At the PBEsol level, CsHS$_3$ (P2$_1$) shows a θ$_D$ from the mean sound velocity of 143.8 K.